Computed values

the reaction Cu(hfac)* → Cu* + hfac* on Cu(111), hfac: hexafluoroacetylacetonate by r2SCAN+rVV10//rev-vdW-DF2 (remark: this method puts whole depositions too far uphill) => ΔE of reaction with adsorbates at infinite separation 0.56 eV